## BiInGeO5 (C2/c, No. 15)
r²SCAN shifted to the HSE06 gap + spin-orbit coupling results
refractive index at long wavelengths: 2.13
electronic permittivity: 4.54
refractive index at 589 nm: 2.21
birefringence at long wavelengths: 0.049
birefringence at 589 nm: 0.047
Abbe number: 18

## NaTiVCl6 (C2/c, No. 15)
r²SCAN+U shifted to the HSE06 gap results
refractive index at long wavelengths: 1.83
electronic permittivity: 3.34
refractive index at 589 nm: 1.97
birefringence at long wavelengths: 0.100
birefringence at 589 nm: 0.286
onset of direct absorption at 1 per μm: 2.31 eV

## K5Tl(CO3)Se3 (P-1, No. 2)
r²SCAN shifted to the HSE06 gap results
refractive index at long wavelengths: 2.02
electronic permittivity: 4.08
refractive index at 589 nm: 2.19
birefringence at long wavelengths: 0.122
birefringence at 589 nm: 0.166
onset of direct absorption at 1 per μm: 2.56 eV

## C20H34N4O8 (P-1, No. 2)
r²SCAN+rVV10 shifted to the HSE06 gap results
refractive index at long wavelengths: 1.65
electronic permittivity: 2.73
refractive index at 589 nm: 1.67
birefringence at long wavelengths: 0.183
birefringence at 589 nm: 0.199
Abbe number: 40

## Ba4GeAs4 (P42/nmc, No. 137)
r²SCAN+rVV10 shifted to the HSE06 gap results
refractive index at long wavelengths: 3.02
electronic permittivity: 9.09
refractive index at 589 nm: 3.37
birefringence at long wavelengths: 0.055
birefringence at 589 nm: 0.278
onset of direct absorption at 1 per μm: 1.24 eV

## C12H8Cl2N2O5 (P-1, No. 2)
r²SCAN+rVV10 shifted to the HSE06 gap results
refractive index at long wavelengths: 1.83
electronic permittivity: 3.36
refractive index at 589 nm: 1.90
birefringence at long wavelengths: 0.479
birefringence at 589 nm: 0.546
onset of direct absorption at 1 per μm: 3.40 eV

## Cu2SiS3 (Cmc21, No. 36)
r²SCAN shifted to the HSE06 gap results
refractive index at long wavelengths: 2.66
electronic permittivity: 7.07
refractive index at 589 nm: 2.87
birefringence at long wavelengths: 0.100
birefringence at 589 nm: 0.164
onset of direct absorption at 1 per μm: 2.80 eV

## V2O3F (Amm2)
r²SCAN+U shifted to the HSE06 gap results
refractive index at long wavelengths: 2.47
electronic permittivity: 6.08
refractive index at 589 nm: 3.02
birefringence at long wavelengths: 0.192
birefringence at 589 nm: 0.339
onset of direct absorption at 1 per μm: 2.20 eV

## KLiWF6 (C2/c, No. 15)
r²SCAN+U shifted to the HSE06 gap results
refractive index at long wavelengths: 1.47
electronic permittivity: 2.17
refractive index at 589 nm: 1.49
birefringence at long wavelengths: 0.019
birefringence at 589 nm: 0.021
onset of direct absorption at 1 per μm: 6.07 eV

## Na2B12H12 (P21/c)
r²SCAN shifted to the HSE06 gap results
refractive index at long wavelengths: 1.74
electronic permittivity: 3.02
refractive index at 589 nm: 1.77
birefringence at long wavelengths: 0.015
birefringence at 589 nm: 0.016
Abbe number: 42

## Rb3NaBe2F8 (P-3m1, No. 164)
r²SCAN shifted to the HSE06 gap results
refractive index at long wavelengths: 1.40
electronic permittivity: 1.96
refractive index at 589 nm: 1.40
birefringence at long wavelengths: 0.002
birefringence at 589 nm: 0.002
Abbe number: 120

## KAl2Br7 (P21/c, No. 14)
r²SCAN+rVV10 shifted to the HSE06 gap results
refractive index at long wavelengths: 1.73
electronic permittivity: 3.00
refractive index at 589 nm: 1.76
birefringence at long wavelengths: 0.007
birefringence at 589 nm: 0.007
Abbe number: 36

## Eu3NbO7 (P-1, No. 2)
r²SCAN shifted to the HSE06 gap results
refractive index at long wavelengths: 2.12
electronic permittivity: 4.48
refractive index at 589 nm: 2.20
birefringence at long wavelengths: 0.158
birefringence at 589 nm: 0.213
Abbe number: 13

## Eu3Sb5O12 (I-43m, No. 217)
r²SCAN shifted to the HSE06 gap results
refractive index at long wavelengths: 2.17
electronic permittivity: 4.70
refractive index at 589 nm: 2.54
onset of direct absorption at 1 per μm: 2.30 eV
calculated onset above band gap: 0.02 eV
onset of direct absorption at 10 per μm: 2.32 eV

## Ag2ZnGeS4 (Pmn21)
r²SCAN shifted to the HSE06 gap results
refractive index at long wavelengths: 2.45
electronic permittivity: 6.01
refractive index at 589 nm: 2.66
birefringence at long wavelengths: 0.092
birefringence at 589 nm: 0.107
onset of direct absorption at 1 per μm: 2.07 eV

## C16H21AlClN (P-1, No. 2)
r²SCAN+rVV10 shifted to the HSE06 gap results
refractive index at long wavelengths: 1.71
electronic permittivity: 2.92
refractive index at 589 nm: 1.74
birefringence at long wavelengths: 0.158
birefringence at 589 nm: 0.176
Abbe number: 29

## KScP2O7 (P21/c)
r²SCAN shifted to the HSE06 gap results
refractive index at long wavelengths: 1.59
electronic permittivity: 2.52
refractive index at 589 nm: 1.60
birefringence at long wavelengths: 0.024
birefringence at 589 nm: 0.026
Abbe number: 66

## Al4CON2 (I-42m, No. 121)
r²SCAN shifted to the HSE06 gap results
refractive index at long wavelengths: 2.11
electronic permittivity: 4.44
refractive index at 589 nm: 2.16
birefringence at long wavelengths: 0.011
birefringence at 589 nm: 0.012
Abbe number: 28

## K2CeCuF8 (P-1, No. 2)
r²SCAN shifted to the HSE06 gap results
refractive index at long wavelengths: 1.54
electronic permittivity: 2.39
refractive index at 589 nm: 1.57
birefringence at long wavelengths: 0.097
birefringence at 589 nm: 0.127
Abbe number: 21

## CsRhCdH6 (P312)
r²SCAN shifted to the HSE06 gap results
refractive index at long wavelengths: 1.94
electronic permittivity: 3.77
refractive index at 589 nm: 2.00
birefringence at long wavelengths: 0.120
birefringence at 589 nm: 0.146
Abbe number: 21

## ThH2Po (Pmmn)
r²SCAN shifted to the HSE06 gap results
refractive index at long wavelengths: 3.65
electronic permittivity: 13.3
refractive index at 589 nm: 4.86
birefringence at long wavelengths: 0.426
birefringence at 589 nm: 1.345
onset of direct absorption at 1 per μm: 1.42 eV

## cubic Ag2O (Pn-3m)
r²SCAN shifted to the HSE06 gap results
refractive index at long wavelengths: 2.40
electronic permittivity: 5.74
refractive index at 589 nm: 2.56
onset of direct absorption at 1 per μm: 3.18 eV
calculated onset above band gap: 2.04 eV
onset of direct absorption at 10 per μm: 3.56 eV
measured: refractive index = 2.7

## C14H16N2S2 (P21/c)
r²SCAN+rVV10 shifted to the HSE06 gap results
refractive index at long wavelengths: 1.84
electronic permittivity: 3.39
refractive index at 589 nm: 1.89
birefringence at long wavelengths: 0.446
birefringence at 589 nm: 0.520
Abbe number: 21

## yttrium formate (R3m, No. 160)
r²SCAN shifted to the HSE06 gap results
refractive index at long wavelengths: 1.71
electronic permittivity: 2.92
refractive index at 589 nm: 1.73
birefringence at long wavelengths: 0.020
birefringence at 589 nm: 0.024
Abbe number: 53

## Ca8H2As4O (I4/mmm, No. 139)
r²SCAN shifted to the HSE06 gap results
refractive index at long wavelengths: 2.66
electronic permittivity: 7.09
refractive index at 589 nm: 3.08
birefringence at long wavelengths: 0.038
birefringence at 589 nm: 0.196
onset of direct absorption at 1 per μm: 2.20 eV

## Cu2InBSe4 (I-4, No. 82)
r²SCAN shifted to the HSE06 gap results
refractive index at long wavelengths: 2.86
electronic permittivity: 8.18
refractive index at 589 nm: 3.26
birefringence at long wavelengths: 0.010
birefringence at 589 nm: 0.047
onset of direct absorption at 1 per μm: 1.75 eV

## samarium oxymolybdate (C2/c, No. 15)
r²SCAN shifted to the HSE06 gap results
refractive index at long wavelengths: 2.13
electronic permittivity: 4.54
refractive index at 589 nm: 2.19
birefringence at long wavelengths: 0.094
birefringence at 589 nm: 0.108
Abbe number: 25

## RbK3Tl4Br8 (R-3m, No. 166)
r²SCAN+rVV10 shifted to the HSE06 gap results
refractive index at long wavelengths: 1.88
electronic permittivity: 3.52
refractive index at 589 nm: 1.94
birefringence at long wavelengths: 0.006
birefringence at 589 nm: 0.007
Abbe number: 21

## Li2MnSiS4 (Pna21)
r²SCAN shifted to the HSE06 gap results
refractive index at long wavelengths: 2.06
electronic permittivity: 4.23
refractive index at 589 nm: 2.12
birefringence at long wavelengths: 0.024
birefringence at 589 nm: 0.029
Abbe number: 25

## LiInSiF6 (P312, No. 149)
r²SCAN shifted to the HSE06 gap results
refractive index at long wavelengths: 1.55
electronic permittivity: 2.40
refractive index at 589 nm: 1.58
birefringence at long wavelengths: 0.033
birefringence at 589 nm: 0.047
Abbe number: 26

## PuO(CO3) (P63/mmc, No. 194)
r²SCAN shifted to the HSE06 gap results
refractive index at long wavelengths: 1.80
electronic permittivity: 3.25
refractive index at 589 nm: 1.84
birefringence at long wavelengths: 0.216
birefringence at 589 nm: 0.243
Abbe number: 33

## Cs2VBr4F2 (C2/m, No. 12)
r²SCAN+U+rVV10 shifted to the HSE06 gap results
refractive index at long wavelengths: 1.88
electronic permittivity: 3.52
refractive index at 589 nm: 1.98
birefringence at long wavelengths: 0.178
birefringence at 589 nm: 0.258
onset of direct absorption at 1 per μm: 2.48 eV